A substitutional carbon impurity at the oxygen site (C_O) in m-HfO2 (O site with Hf coordination number 3 and average bond distance 2.08 Å, supercell moment 1 μB for charge +3, 0 μB for charge +2) was studied in DD-r2SCAN (remark: it has rearranged away from the named sites; one charge is never the lowest (negative U); the spin is unsure; such values missed their lab check), where its E_rel (q = +3, from the q = +2 geometry) equals 1.24 eV, its Huang-Rhys parameter for charge state +3, from the relaxed geometry of charge state +2 equals 28, its ħω_eff, charge state q = +3, along the +3/+2 configuration coordinate equals 39 meV, its E_rel (q = +2, from the q = +3 geometry) equals 1.15 eV, its Huang-Rhys parameter for charge state +2, from the relaxed geometry of charge state +3 equals 28 and its ħω_eff, charge state q = +2, along the +3/+2 configuration coordinate equals 36 meV.